Simulation summary

| Compound | Case | Functional | Remark | Result |
|---|---|---|---|---|
| gaseous InH(NH2) | name: amidohydridoindium | ωB97M-V//ωB97X-D3(BJ) | - | In 5p weight in the hole orbital created by vertical ionization 40 %; In 5s weight in the hole orbital created by vertical ionization 30 %; H 1s weight in the hole orbital created by vertical ionization 15 %; N 2p weight in the hole orbital created by vertical ionization 6 %; fraction of the orbital vacated by vertical ionization not spanned by the occupied free-atom shells 7 %; r$_{rms}$ of the orbital vacated on vertical ionisation 1.8 angstrom |
| wurtzite AlN with Be on 12.5% of the cation sites and Zr on 12.5% of the cation sites | stress-free, one quasi-random Al36Be6Zr6N48 cell | HSE06 hybrid DFT | linear only in small strains | longitudinal wave velocity along the c axis at constant electric displacement 8.78 km s⁻¹ |
| an isolated pair of neutral Te and Re atoms | lowest electronic state found, spin-unrestricted | scalar-relativistic r2SCAN | - | net number of unpaired electrons at 0.4 Å 1; net number of unpaired electrons at 0.6 Å 1; net number of unpaired electrons at 0.7 Å 1; net number of unpaired electrons at 0.8 Å 1; net number of unpaired electrons at 0.9 Å 1; net number of unpaired electrons at 1 Å 1 |
| SiO$_2$(101) surface (α-cristobalite) bearing 4.9 OH/nm² as single silanols | reaction W(CO)6 → W(CO)5* + CO (neutral ligand's displacement), 1.63 nm² cell | RPBE//r2SCAN+rVV10 | not checked against measurements | adsorption energy prior to reaction, negative for binding 0.30 eV; reaction energy with both reactants and products at infinite separation 1.23 eV; reaction energy from separated reactants to adsorbed products, before desorption 1.29 eV; energy cost of desorbing the gaseous product from the surface -0.05 eV |
| isolated neutral Zn–Te diatomic system | lowest electronic state found, the interaction energy over the bare nuclei's repulsion | scalar-relativistic r2SCAN | not checked against measurements | Coulomb screening function at an internuclear distance of 0.7 Å 0.0229; Coulomb screening function at an internuclear distance of 0.8 Å 0.0160; Coulomb screening function at an internuclear distance of 0.9 Å 0.0109; Coulomb screening function at an internuclear distance of 1 Å 0.00739; Coulomb screening function at an internuclear distance of 1.1 Å 0.00502; Coulomb screening function at an internuclear distance of 1.2 Å 0.00345 |
| zinc- and hafnium-codoped wurtzite AlN, with 4.17% and 4.17% of cation sites occupied, respectively | stress-free, one quasi-random Al44Zn2Hf2N48 cell | HSE06 hybrid DFT | this method missed its lab check | calculated band-gap energy (counting any defect levels) 5.0 eV |
| amorphous In-Ga oxide (In:Ga = 1:5) | Ga atom (neighbours O at 1.81, 1.88, 1.90 and 1.91 Å; H at 2.17 Å; nearest metal Ga at 2.90 Å; 2.17 Å from the defect) at interstitial H (charge 0; as H on metal; nearest metals Ga at 2.1 Å, Ga at 2.2 Å, Ga at 2.9 Å, Ga at 2.9 Å and In at 3.1 Å) | LAK on r2SCAN geometries | a learned potential made the glass; the structure isn't a minimum in HSE06; this form is never the stable one in HSE06 | s-like net spin within the atom's PAW radius -0.005 electrons; atomic p spin population (PAW sphere) -0.004 electrons; on-site d spin population (PAW sphere) 0.008 electrons |
| Bi-doped Si$_3$Ge (P-4m2, 0.694% of Si sites substituted, 2.5×10²⁰ cm⁻³) | ordered alloy, periodic array of neutral dopants, site beside 2 Si and 2 Ge, at the undoped r2SCAN lattice, site symmetry mm2 | r2SCAN meta-GGA | the same calculation in HSE06 missed its lab check; another form is close in energy, and other methods may prefer it | spin-orbit-induced relative change in m*$_{opt}$ of the undoped host at equivalent rigid-band electron doping 0.0 % |
| MoO$_2$Br$_2$ on the (110) surface of molybdenum precovered with 10.7 NH species per nm² | 1.12 nm² cell | rev-vdW-DF2 | the layer rearranges into a higher form than its reference, and a lower one may exist | Bader charge on the adsorbate (net) -1.37 e; change in surface work function after adsorption 1.85 eV; maximum harmonic vibrational wavenumber of the adsorbate 932 1/cm |
| cubic diamond (C) | Gd at a substitutional site, charge -1, no free-carrier scattering, 1e20 defects/cm³ | r2SCAN + T-matrix and Boltzmann transport | this method missed its lab check on dopants that give free carriers | lattice thermal conductivity (T = 300 K, boundary mean free path Λ$_b$ = 20 nm) 58.6 W/(m K); lattice thermal conductivity (T = 300 K, boundary mean free path Λ$_b$ = 100 nm) 147 W/(m K); lattice thermal conductivity (T = 300 K, boundary mean free path Λ$_b$ = 1000 nm) 258 W/(m K) |
| gas-phase dissociative electron attachment e⁻ + HfCpMe → HfCp⁻ + CH3 | - | PBE0-D3(BJ)//ωB97X-D3(BJ) | not checked against measurements | thermochemical onset at 0 K 2.58 eV |
| Zr in place of one Ni atom 0.3 Å below the Ni/Si-terminated NiSi(111) surface | axes b < a < c, Zr relaxes off the site | RPBE on rescaled rev-vdW-DF2 geometries | the same calculation in rev-vdW-DF2 missed its lab check on pure metals; a host atom moved far off its site; reference state: metastable, as a structure with a displaced host atom lies lower | segregation energy E$_{seg}$ with respect to the same type of site at a depth of 4.0 Å (negative if this site is favoured) -2.00 eV |